MgO, osmium on the magnesium site (Os$_\text{Mg}$), charge -1, spin 1/2, about D4h symmetry by DD-PBE0 on HSE06 geometries => net unpaired spin on all magnesium atoms combined 0.03 electrons, net unpaired spin on all oxygen atoms combined 0.23 electrons, net unpaired spin on all osmium atoms combined 0.74 electrons